Calculated properties

## monoclinic Hf1 N6 Zr5 (C2/m), uniaxial strain ∥ [010]: +1.5%, transverse dimensions constant
GGA-PBEsol results
density of electronic states g(E) within roughly 0.4 eV on either side of the Fermi level: 0.323 states/eV per atom
energy relative to the unstrained structure: 3.663 meV/atom
axial stress under uniaxial loading (tensile positive): 6.891 GPa

## monoclinic Ag1 As2 Cu1 Mn2 (Pm), uniaxial strain ∥ [100]: +0.75%
GGA-PBE results
density of electronic states g(E) within roughly 0.4 eV on either side of the Fermi level: 0.454 states/eV per atom
maximum atom-resolved spin moment: 3.434 μB
energy relative to the unstrained structure: 0.116 meV/atom
axial stress under uniaxial loading (tensile positive): 0.540 GPa

## monoclinic Cd3 S2 Se1 (P2/m), -2.4% (001) biaxial strain
PBE+rVV10L results
density of electronic states g(E) within roughly 0.4 eV on either side of the Fermi level: 0.096 states/eV per atom

## trigonal Al10 Mo1 W1 (P312), under biaxial strain of +2% in the (0001) plane, other dimensions fixed
GGA-PBE results
density of electronic states g(E) within roughly 0.4 eV on either side of the Fermi level: 0.204 states/eV per atom